Relaxed structures from a DFT study of Ba in place of Pb at the head-to-tail 90° domain wall on (101) in tetragonal PbTiO3

They can include metastable forms and reference structures, such as a clean host or a free molecule. Learned potentials proposed many of the starting structures, and made any amorphous part.

The defect with the wall at one place (BaO156Pb51Ti52), relaxed in r2SCAN+rVV10:
260
Lattice="5.7218 7.7498 0 -5.7218 7.7498 0 2.6089 -0.0001 37.0891" pbc="T T T"
O 1.316 1.938 0.393
O -1.533 5.813 0.45
O 1.316 5.813 0.394
O 4.188 5.813 0.45
O -1.533 9.688 0.45
O 1.316 9.688 0.394
O 4.188 9.688 0.45
O 1.316 13.563 0.394
O -0.081 3.876 1.817
O -0.082 7.751 1.817
O 5.64 7.751 1.817
O -0.081 11.626 1.817
Ti -0.272 1.938 2.073
Ti -0.273 5.813 2.073
Ti -0.273 9.688 2.073
Ti -0.272 13.563 2.073
Pb 2.488 3.876 2.201
Pb -3.234 7.751 2.201
Pb 2.488 7.751 2.201
Pb 2.488 11.625 2.201
O 1.269 1.938 3.251
O -1.592 5.813 3.266
O 1.269 5.813 3.251
O 4.13 5.813 3.266
O -1.592 9.688 3.266
O 1.269 9.688 3.251
O 4.13 9.688 3.266
O 1.269 13.563 3.251
O 2.59 3.876 4.667
O -3.132 7.751 4.667
O 2.59 7.751 4.667
O 2.59 11.625 4.667
Ti -3.38 5.813 4.934
Ti 2.341 5.813 4.934
Ti -3.38 9.688 4.934
Ti 2.341 9.688 4.934
Pb -0.637 3.875 5.045
Pb -0.637 7.751 5.045
Pb 5.085 7.75 5.045
Pb -0.637 11.626 5.045
O 1.033 1.938 6.113
O -1.82 5.813 6.107
O 1.033 5.813 6.114
O 3.902 5.813 6.108
O -1.82 9.688 6.107
O 1.033 9.688 6.114
O 3.902 9.688 6.108
O 1.033 13.563 6.113
O -0.509 3.875 7.53
O -0.51 7.751 7.53
O 5.213 7.751 7.53
O -0.509 11.626 7.53
Ti -0.766 1.938 7.79
Ti -0.766 5.813 7.79
Ti -0.766 9.688 7.79
Ti -0.766 13.563 7.79
Pb 1.978 3.877 7.91
Pb -3.744 7.751 7.907
Pb 1.977 7.751 7.912
Pb 1.978 11.625 7.91
O 0.804 1.938 8.962
O -2.07 5.813 8.973
O 0.804 5.813 8.962
O 3.652 5.814 8.975
O -2.07 9.688 8.973
O 0.804 9.688 8.962
O 3.652 9.688 8.975
O 0.804 13.563 8.962
O 2.108 3.876 10.388
O -3.612 7.75 10.386
O 2.106 7.751 10.39
O 2.108 11.625 10.388
Ti 1.853 1.937 10.645
Ti 1.851 5.813 10.649
Ti 1.851 9.688 10.649
Ti 1.853 13.564 10.645
Pb -1.127 3.871 10.768
Pb -1.124 7.75 10.763
Pb 4.593 7.751 10.775
Pb -1.127 11.63 10.768
O 0.548 1.938 11.829
O -2.301 5.812 11.819
O 0.543 5.811 11.828
O 3.417 5.815 11.826
O -2.301 9.689 11.819
O 0.543 9.69 11.828
O 3.417 9.687 11.826
O 0.548 13.563 11.829
O -1 3.872 13.247
O -0.994 7.75 13.242
O -1 11.629 13.247
O 4.719 7.75 13.251
Ti -1.254 5.813 13.501
Ti 4.462 5.813 13.518
Ti -1.254 9.688 13.501
Ti 4.462 9.688 13.519
Pb 1.485 3.856 13.614
Pb -4.239 7.75 13.628
Pb 1.486 7.75 13.622
Pb 1.485 11.645 13.614
O 0.313 1.937 14.681
O -2.558 5.817 14.684
O 0.32 5.81 14.667
O 3.154 5.818 14.7
O -2.558 9.683 14.684
O 0.32 9.691 14.667
O 3.154 9.683 14.7
O 0.313 13.564 14.681
O 1.622 3.869 16.098
O -4.105 7.75 16.106
O 1.611 7.75 16.127
O 1.622 11.632 16.098
Ti 1.379 5.791 16.337
Ti 1.379 9.71 16.337
Ti 1.374 1.935 16.381
Ti 1.374 13.566 16.381
Pb -1.61 3.893 16.496
Pb -1.627 7.75 16.481
Pb 4.124 7.75 16.485
Pb -1.61 11.608 16.496
O -2.786 5.808 17.532
O 0.07 5.808 17.532
O -2.786 9.693 17.532
O 0.07 9.693 17.532
O 0.056 1.932 17.561
O 2.917 5.838 17.558
O 2.917 9.663 17.558
O 0.056 13.568 17.561
O -1.463 3.874 18.935
O -1.463 11.627 18.935
O -1.488 7.75 18.953
O 4.235 7.75 18.97
Ba 1.279 7.75 19.126
Ti 4.103 5.789 19.238
Ti 4.103 9.711 19.238
Pb 1.109 3.868 19.341
Ti -1.634 5.827 19.254
Pb 6.833 7.75 19.338
Ti -1.634 9.673 19.254
Pb 1.109 11.632 19.341
O 2.721 1.937 20.432
O -0.153 5.769 20.389
O 2.743 5.798 20.437
O 5.61 5.805 20.371
O -0.152 9.732 20.389
O 2.743 9.703 20.437
O 5.61 9.695 20.371
O 2.721 13.563 20.432
O 1.282 3.87 21.803
O 1.284 7.75 21.848
O 6.991 7.75 21.793
O 1.282 11.63 21.803
Ti 1.438 1.941 22.066
Ti 1.443 5.824 22.063
Ti 1.443 9.676 22.063
Ti 1.438 13.56 22.066
Pb 4.381 3.86 22.186
Pb -1.314 7.75 22.179
Pb 4.386 7.75 22.197
Pb 4.38 11.641 22.186
O 2.78 1.935 23.247
O -0.088 5.804 23.238
O 5.635 5.817 23.239
O -0.088 9.697 23.238
O 5.635 9.684 23.239
O 2.78 13.565 23.246
O 2.775 5.808 23.252
O 2.776 9.693 23.252
O -1.409 7.75 24.645
O 4.301 7.75 24.647
O 4.305 3.875 24.654
O 4.305 11.625 24.654
Ti -1.176 5.814 24.918
Ti 4.545 5.811 24.917
Ti -1.176 9.687 24.918
Ti 4.545 9.69 24.917
Pb 1.798 3.878 25.028
Pb -3.922 7.75 25.027
Pb 1.798 7.75 25.025
Pb 1.798 11.623 25.028
O 2.989 1.935 26.09
O 0.136 5.813 26.097
O 2.988 5.814 26.091
O 5.856 5.814 26.096
O 0.136 9.688 26.097
O 2.988 9.687 26.092
O 5.856 9.686 26.096
O 2.989 13.566 26.09
O 1.679 3.875 27.512
O 1.678 7.75 27.516
O 7.399 7.75 27.513
O 1.679 11.626 27.512
Ti 1.934 1.938 27.773
Ti 1.934 5.814 27.774
Ti 1.934 9.687 27.774
Ti 1.934 13.563 27.773
Pb -0.809 3.875 27.893
Pb -0.808 7.751 27.894
Pb 4.913 7.75 27.892
Pb -0.809 11.625 27.893
O 0.366 5.812 28.946
O 6.088 5.813 28.945
O 0.366 9.689 28.946
O 6.088 9.688 28.945
O 3.239 1.938 28.956
O 3.24 5.812 28.957
O 3.24 9.689 28.957
O 3.24 13.563 28.956
O 4.787 3.876 30.372
O -0.934 7.75 30.371
O 4.787 7.751 30.372
O 4.787 11.625 30.372
Ti -0.679 5.813 30.633
Ti 5.043 5.813 30.633
Ti -0.679 9.688 30.633
Ti 5.043 9.688 30.633
Pb 2.302 3.876 30.749
Pb -3.42 7.751 30.749
Pb 2.302 7.75 30.749
Pb 2.302 11.625 30.749
O 3.476 1.938 31.805
O 0.631 5.813 31.813
O 3.476 5.813 31.805
O 6.353 5.813 31.812
O 0.631 9.688 31.813
O 3.476 9.688 31.805
O 6.353 9.688 31.812
O 3.476 13.563 31.805
O 2.174 3.876 33.23
O 2.174 7.75 33.23
O 7.895 7.751 33.23
O 2.174 11.626 33.23
Ti 2.417 1.938 33.492
Ti 2.417 5.813 33.492
Ti 2.417 9.688 33.492
Ti 2.417 13.563 33.492
Pb -0.318 3.876 33.601
Pb -0.318 7.75 33.601
Pb 5.404 7.75 33.601
Pb -0.318 11.626 33.601
O 3.733 1.938 34.675
O 0.855 5.813 34.658
O 3.733 5.813 34.675
O 6.577 5.813 34.658
O 0.855 9.688 34.658
O 3.733 9.688 34.675
O 6.577 9.688 34.658
O 3.733 13.563 34.675
O 5.258 3.876 36.069
O -0.464 7.751 36.069
O 5.258 7.751 36.069
O 5.258 11.625 36.069
Ti -0.287 5.813 36.346
Ti 5.434 5.813 36.346
Ti -0.287 9.688 36.346
Ti 5.434 9.688 36.346
Pb 2.689 3.876 36.429
Pb -3.032 7.751 36.429
Pb 2.689 7.751 36.429
Pb 2.689 11.625 36.429

The defect with the wall at one place (BaO156Pb51Ti52), relaxed in r2SCAN+rVV10:
260
Lattice="5.7218 7.7498 0 -5.7218 7.7498 0 2.3966 -0.0001 37.0891" pbc="T T T"
O 1.117 1.938 0.39
O -1.733 5.813 0.447
O 1.117 5.813 0.39
O 3.989 5.813 0.447
O -1.733 9.688 0.447
O 1.117 9.688 0.39
O 3.989 9.688 0.447
O 1.117 13.563 0.39
O -0.282 3.876 1.814
O -0.282 7.751 1.814
O 5.44 7.751 1.814
O -0.282 11.626 1.814
Ti -0.472 1.938 2.073
Ti -0.473 5.813 2.073
Ti -0.473 9.688 2.073
Ti -0.472 13.563 2.073
Pb 2.289 3.876 2.203
Pb -3.433 7.751 2.203
Pb 2.288 7.751 2.203
Pb 2.289 11.626 2.203
O 1.068 1.938 3.249
O 1.068 5.813 3.249
O 1.068 9.688 3.249
O 1.068 13.563 3.249
O -1.794 5.813 3.264
O 3.929 5.813 3.264
O -1.794 9.688 3.264
O 3.929 9.688 3.264
O 2.386 3.876 4.666
O -3.336 7.751 4.666
O 2.385 7.751 4.666
O 2.386 11.626 4.666
Ti -3.584 5.813 4.935
Ti 2.137 5.814 4.936
Ti -3.584 9.688 4.935
Ti 2.137 9.688 4.936
Pb -0.84 3.876 5.049
Pb -0.84 7.751 5.049
Pb 4.881 7.751 5.048
Pb -0.84 11.626 5.049
O 0.828 1.938 6.113
O -2.025 5.813 6.107
O 0.828 5.813 6.113
O 3.696 5.813 6.108
O -2.025 9.688 6.107
O 0.827 9.688 6.113
O 3.696 9.688 6.108
O 0.828 13.563 6.113
O -0.718 3.875 7.531
O -0.718 7.751 7.531
O 5.004 7.751 7.531
O -0.718 11.626 7.531
Ti -0.975 5.813 7.794
Ti 4.747 5.814 7.794
Ti -0.975 9.689 7.794
Ti 4.747 9.688 7.794
Pb 1.769 3.877 7.915
Pb -3.952 7.751 7.912
Pb 1.769 7.751 7.917
Pb 1.769 11.625 7.915
O 0.594 1.938 8.963
O -2.281 5.813 8.975
O 0.594 5.813 8.964
O 3.442 5.814 8.976
O -2.28 9.688 8.975
O 0.594 9.688 8.964
O 3.442 9.688 8.976
O 0.594 13.563 8.963
O 1.895 3.876 10.391
O -3.826 7.751 10.389
O 1.893 7.751 10.392
O 1.895 11.626 10.391
Ti 1.639 1.937 10.65
Ti 1.638 5.813 10.654
Ti 1.638 9.688 10.655
Ti 1.639 13.564 10.65
Pb -1.34 3.871 10.774
Pb -1.337 7.751 10.77
Pb 4.381 7.751 10.781
Pb -1.34 11.63 10.774
O 0.333 1.938 11.832
O -2.516 5.812 11.823
O 0.328 5.812 11.83
O 3.202 5.815 11.83
O -2.516 9.689 11.823
O 0.328 9.69 11.83
O 3.202 9.687 11.83
O 0.333 13.564 11.832
O -1.21 7.751 13.246
O -1.216 3.872 13.251
O 4.502 7.751 13.255
O -1.216 11.629 13.251
Ti -1.469 5.813 13.508
Ti 4.247 5.813 13.525
Ti -1.469 9.688 13.508
Ti 4.247 9.688 13.525
Pb 1.271 3.856 13.622
Pb -4.452 7.751 13.636
Pb 1.273 7.751 13.629
Pb 1.271 11.646 13.622
O 0.097 1.936 14.686
O -2.774 5.818 14.69
O 0.103 5.81 14.671
O 2.937 5.817 14.704
O -2.774 9.683 14.69
O 0.104 9.691 14.671
O 2.937 9.684 14.704
O 0.097 13.565 14.686
O 1.405 3.868 16.101
O -4.322 7.75 16.11
O 1.395 7.751 16.13
O 1.405 11.633 16.101
Ti 1.167 5.791 16.341
Ti 1.167 9.71 16.341
Ti 1.16 1.935 16.388
Ti 1.16 13.566 16.388
Pb 3.905 3.856 16.506
Pb -1.837 7.75 16.491
Pb 3.917 7.75 16.492
Pb 3.905 11.645 16.506
O -3.003 5.809 17.542
O -0.147 5.81 17.532
O -3.003 9.692 17.542
O -0.147 9.691 17.532
O -0.163 1.933 17.56
O 2.701 5.837 17.564
O 2.701 9.664 17.564
O -0.163 13.568 17.56
O 4.041 3.874 18.946
O 4.041 11.626 18.946
O -1.706 7.75 18.964
O 4.015 7.75 18.976
Ba 1.056 7.75 19.132
Ti 3.872 5.79 19.241
Ti 3.872 9.711 19.241
Ti -1.864 5.827 19.262
Ti -1.864 9.673 19.262
Pb 0.882 3.869 19.356
Pb 6.607 7.75 19.354
Pb 0.882 11.631 19.356
O 2.506 1.935 20.433
O -0.36 5.769 20.409
O 2.527 5.798 20.428
O 5.396 5.805 20.389
O -0.36 9.732 20.409
O 2.527 9.703 20.428
O 5.396 9.696 20.389
O 2.506 13.566 20.433
O 1.044 3.868 21.801
O 1.025 7.75 21.843
O 6.743 7.75 21.791
O 1.044 11.633 21.802
Ti 1.011 1.942 22.075
Ti 1 5.829 22.067
Ti 1 9.671 22.067
Ti 1.011 13.559 22.075
Pb 3.826 3.875 22.18
Pb -1.868 7.75 22.186
Pb 3.844 7.75 22.193
Pb 3.826 11.625 22.18
O 2.442 1.929 23.231
O 2.437 5.806 23.225
O 2.437 9.694 23.225
O 2.442 13.571 23.231
O -0.431 5.806 23.256
O 5.289 5.816 23.253
O -0.431 9.694 23.256
O 5.289 9.685 23.253
O 3.898 3.875 24.642
O -1.814 7.75 24.639
O 3.895 7.75 24.635
O 3.898 11.625 24.642
Ti -1.599 5.812 24.909
Ti 4.122 5.81 24.906
Ti -1.599 9.688 24.909
Ti 4.122 9.69 24.906
Pb 1.368 3.881 25.025
Pb 1.369 7.75 25.02
Pb 7.092 7.75 25.027
Pb 1.368 11.619 25.025
O 2.572 1.935 26.081
O -0.286 5.81 26.094
O 2.57 5.814 26.079
O 5.433 5.814 26.091
O -0.286 9.69 26.094
O 2.57 9.687 26.079
O 5.433 9.686 26.091
O 2.572 13.565 26.081
O 1.261 3.875 27.5
O 1.26 7.75 27.503
O 6.981 7.75 27.502
O 1.261 11.626 27.5
Ti 1.514 1.938 27.767
Ti 1.513 5.814 27.767
Ti 1.513 9.687 27.767
Ti 1.514 13.562 27.767
Pb 4.492 3.876 27.886
Pb -1.229 7.75 27.886
Pb 4.492 7.75 27.886
Pb 4.492 11.625 27.886
O 2.822 1.938 28.947
O -0.05 5.812 28.939
O 2.821 5.813 28.946
O 5.672 5.812 28.939
O -0.05 9.689 28.939
O 2.821 9.688 28.946
O 5.672 9.688 28.939
O 2.822 13.563 28.947
O 4.371 3.876 30.365
O -1.35 7.75 30.364
O 4.371 7.75 30.364
O 4.371 11.625 30.365
Ti -1.094 5.813 30.629
Ti 4.627 5.813 30.628
Ti -1.095 9.688 30.629
Ti 4.627 9.688 30.628
Pb 1.886 3.876 30.746
Pb 1.886 7.75 30.745
Pb 7.608 7.75 30.746
Pb 1.886 11.625 30.746
O 3.06 1.938 31.798
O 0.215 5.813 31.806
O 3.06 5.813 31.798
O 5.937 5.813 31.806
O 0.216 9.688 31.806
O 3.06 9.687 31.798
O 5.937 9.688 31.806
O 3.06 13.563 31.798
O 1.761 3.876 33.224
O 1.761 7.75 33.224
O 7.483 7.75 33.224
O 1.761 11.625 33.224
Ti 2.004 1.938 33.489
Ti 2.004 5.813 33.489
Ti 2.003 9.688 33.489
Ti 2.004 13.563 33.489
Pb 4.99 3.876 33.599
Pb -0.732 7.75 33.599
Pb 4.99 7.75 33.599
Pb 4.99 11.625 33.599
O 3.321 1.938 34.67
O 0.443 5.813 34.654
O 3.321 5.813 34.67
O 6.165 5.813 34.654
O 0.443 9.688 34.654
O 3.321 9.688 34.67
O 6.165 9.688 34.654
O 3.321 13.563 34.67
O 4.847 3.876 36.065
O -0.875 7.75 36.065
O 4.847 7.75 36.065
O 4.847 11.625 36.065
Ti -0.699 5.813 36.344
Ti 5.023 5.813 36.344
Ti -0.699 9.688 36.344
Ti 5.023 9.688 36.344
Pb 2.278 3.876 36.429
Pb 2.278 7.751 36.429
Pb 7.999 7.751 36.429
Pb 2.278 11.626 36.429

The defect with the wall at one place (BaO156Pb51Ti52), relaxed in r2SCAN+rVV10:
260
Lattice="5.7218 7.7498 0 -5.7218 7.7498 0 2.1353 -0.0001 37.0891" pbc="T T T"
O 1.112 1.938 0.39
O -1.738 5.813 0.446
O 1.112 5.813 0.39
O 3.984 5.813 0.447
O -1.737 9.688 0.447
O 1.112 9.688 0.39
O 3.984 9.688 0.447
O 1.112 13.563 0.39
O -0.286 3.876 1.813
O -0.286 7.751 1.814
O 5.436 7.751 1.813
O -0.286 11.626 1.814
Ti -0.477 1.938 2.07
Ti -0.477 5.813 2.07
Ti -0.478 9.688 2.07
Ti -0.477 13.563 2.07
Pb 2.283 3.876 2.199
Pb -3.438 7.751 2.198
Pb 2.283 7.751 2.198
Pb 2.283 11.626 2.199
O 1.064 1.938 3.247
O 1.064 5.813 3.247
O 1.064 9.688 3.247
O 1.064 13.563 3.247
O -1.797 5.813 3.262
O 3.925 5.813 3.263
O -1.797 9.688 3.263
O 3.925 9.688 3.263
O 2.382 3.876 4.664
O -3.339 7.751 4.664
O 2.382 7.751 4.664
O 2.382 11.626 4.664
Ti -3.589 5.813 4.931
Ti 2.132 5.813 4.931
Ti -3.589 9.688 4.931
Ti 2.132 9.688 4.931
Pb -0.845 3.876 5.043
Pb -0.845 7.751 5.043
Pb 4.876 7.751 5.042
Pb -0.845 11.626 5.043
O 0.825 1.938 6.11
O -2.029 5.813 6.104
O 0.824 5.813 6.11
O 3.693 5.813 6.105
O -2.029 9.688 6.104
O 0.824 9.689 6.11
O 3.693 9.688 6.105
O 0.825 13.563 6.11
O -0.721 3.875 7.528
O -0.722 7.751 7.528
O 5.001 7.751 7.527
O -0.721 11.626 7.528
Ti -0.98 1.938 7.788
Ti -0.979 5.813 7.788
Ti -0.979 9.689 7.788
Ti -0.98 13.564 7.788
Pb 1.764 3.877 7.908
Pb -3.957 7.751 7.905
Pb 1.764 7.751 7.91
Pb 1.764 11.625 7.908
O 0.59 1.938 8.959
O -2.284 5.813 8.97
O 0.59 5.813 8.959
O 3.439 5.814 8.972
O -2.284 9.689 8.97
O 0.59 9.688 8.959
O 3.438 9.688 8.972
O 0.59 13.563 8.959
O 1.891 3.876 10.386
O -3.829 7.751 10.384
O 1.889 7.751 10.387
O 1.891 11.626 10.386
Ti 1.634 1.937 10.644
Ti 1.633 5.813 10.648
Ti 1.633 9.689 10.648
Ti 1.634 13.564 10.644
Pb -1.345 3.871 10.766
Pb -1.342 7.751 10.761
Pb 4.376 7.751 10.774
Pb -1.345 11.63 10.766
O 0.329 1.938 11.827
O -2.52 5.812 11.817
O 0.324 5.811 11.824
O 3.198 5.815 11.824
O -2.52 9.69 11.817
O 0.324 9.69 11.824
O 3.198 9.687 11.824
O 0.329 13.564 11.827
O -1.22 3.872 13.245
O -1.214 7.751 13.239
O 4.498 7.751 13.249
O -1.22 11.629 13.245
Ti -1.474 5.813 13.499
Ti 4.24 5.813 13.517
Ti -1.474 9.688 13.499
Ti 4.24 9.688 13.517
Pb 1.266 3.855 13.614
Pb -4.458 7.75 13.629
Pb 1.268 7.751 13.62
Pb 1.266 11.646 13.614
O 0.091 1.935 14.681
O -2.777 5.819 14.683
O 0.099 5.81 14.664
O 2.932 5.817 14.696
O -2.777 9.682 14.683
O 0.099 9.691 14.663
O 2.932 9.684 14.697
O 0.091 13.566 14.681
O 1.4 3.867 16.095
O -4.326 7.75 16.106
O 1.392 7.75 16.124
O 1.4 11.634 16.095
Ti 1.158 5.791 16.332
Ti 1.158 9.71 16.331
Ti 1.148 1.935 16.38
Ti 1.149 13.566 16.38
Pb -1.824 3.898 16.497
Pb -1.846 7.75 16.482
Pb 3.907 7.751 16.483
Pb -1.825 11.602 16.497
O -3.009 5.808 17.535
O -0.151 5.81 17.523
O -3.009 9.693 17.535
O -0.151 9.691 17.523
O -0.168 1.934 17.555
O 2.695 5.835 17.553
O 2.695 9.665 17.553
O -0.168 13.567 17.555
O -1.692 3.88 18.942
O -1.691 11.621 18.942
O -1.729 7.75 18.96
O 3.999 7.75 18.97
Ba 1.016 7.75 19.138
Ti 3.831 5.789 19.227
Ti 3.831 9.713 19.227
Ti -1.913 5.83 19.251
Ti -1.913 9.671 19.251
Pb 0.83 3.872 19.363
Pb 6.551 7.75 19.362
Pb 0.829 11.628 19.363
O 2.475 1.936 20.416
O -0.388 5.773 20.419
O 2.5 5.795 20.404
O 5.365 5.806 20.397
O -0.388 9.728 20.418
O 2.5 9.706 20.404
O 5.365 9.694 20.397
O 2.475 13.565 20.416
O 0.967 3.869 21.817
O 6.674 7.75 21.806
O 0.967 11.632 21.817
O 0.95 7.75 21.856
Ti 0.781 1.943 22.102
Ti 0.758 5.832 22.09
Ti 0.758 9.669 22.09
Ti 0.782 13.558 22.102
Pb 3.509 3.888 22.174
Pb -2.201 7.75 22.185
Pb 3.52 7.751 22.193
Pb 3.509 11.612 22.174
O 2.287 1.928 23.236
O 2.287 5.804 23.224
O 2.287 9.696 23.224
O 2.287 13.573 23.236
O -0.586 5.812 23.294
O 5.135 5.814 23.287
O -0.586 9.688 23.294
O 5.135 9.687 23.287
O 3.675 7.75 24.648
O 3.679 3.875 24.657
O -2.038 7.75 24.658
O 3.679 11.626 24.657
Ti -1.862 5.812 24.914
Ti 3.86 5.81 24.91
Ti -1.861 9.688 24.914
Ti 3.86 9.691 24.91
Pb 1.095 3.883 25.038
Pb 1.096 7.75 25.034
Pb 6.817 7.75 25.043
Pb 1.095 11.617 25.038
O 2.324 1.937 26.09
O -0.536 5.81 26.105
O 2.322 5.814 26.086
O 5.184 5.815 26.101
O -0.535 9.69 26.105
O 2.322 9.687 26.086
O 5.184 9.686 26.101
O 2.324 13.564 26.089
O 1.004 3.875 27.503
O 1.003 7.75 27.505
O 6.725 7.75 27.505
O 1.004 11.625 27.503
Ti 1.251 1.939 27.772
Ti 1.25 5.814 27.771
Ti 1.25 9.687 27.771
Ti 1.251 13.562 27.771
Pb 4.229 3.876 27.882
Pb -1.493 7.75 27.882
Pb 4.229 7.75 27.882
Pb 4.229 11.625 27.882
O -0.309 5.812 28.944
O 2.56 5.813 28.95
O 5.413 5.812 28.944
O -0.309 9.689 28.944
O 2.56 9.688 28.95
O 5.413 9.688 28.944
O 2.56 1.939 28.951
O 2.56 13.562 28.951
O 4.108 3.876 30.368
O -1.614 7.75 30.367
O 4.108 7.75 30.367
O 4.108 11.625 30.368
Ti -1.357 5.813 30.63
Ti 4.364 5.813 30.629
Ti -1.358 9.688 30.63
Ti 4.364 9.688 30.629
Pb 1.624 3.876 30.746
Pb 1.624 7.75 30.746
Pb 7.346 7.75 30.746
Pb 1.624 11.625 30.746
O 2.796 1.938 31.801
O -0.049 5.813 31.81
O 2.796 5.813 31.801
O 5.673 5.813 31.809
O -0.049 9.688 31.81
O 2.796 9.688 31.801
O 5.673 9.688 31.809
O 2.796 13.563 31.801
O 1.496 3.876 33.226
O 1.496 7.75 33.227
O 7.218 7.75 33.227
O 1.496 11.625 33.226
Ti 1.739 1.938 33.489
Ti 1.739 5.813 33.489
Ti 1.739 9.688 33.489
Ti 1.739 13.563 33.489
Pb 4.726 3.876 33.598
Pb -0.996 7.75 33.598
Pb 4.726 7.75 33.597
Pb 4.726 11.625 33.598
O 3.056 1.938 34.671
O 0.178 5.813 34.655
O 3.056 5.813 34.671
O 5.9 5.813 34.655
O 0.178 9.688 34.655
O 3.056 9.688 34.671
O 5.899 9.688 34.655
O 3.056 13.563 34.671
O 4.58 3.876 36.066
O -1.141 7.75 36.066
O 4.58 7.75 36.066
O 4.58 11.625 36.066
Ti -0.965 5.813 36.342
Ti 4.757 5.813 36.342
Ti -0.964 9.688 36.342
Ti 4.757 9.688 36.342
Pb 2.013 3.875 36.426
Pb 2.013 7.751 36.426
Pb 7.734 7.751 36.426
Pb 2.013 11.626 36.426
